PBEsol gives a (001) slab of rutile-type CoF2 (8.0 Å thick) a work function of 4.8 eV.
PBE gives a nanosheet of SnGeSe4 an electron affinity of 5.6 eV.
PBE gives a (100)-oriented film of InSb (~12 Å thick) a density of states within about 0.2 eV of the Fermi level of 0.402 states/eV per atom.
revPBE gives a (001) slab of GeSiO4 [P-421m, tetragonal] (5.6 Å thick) an ionization energy of 7.8 eV.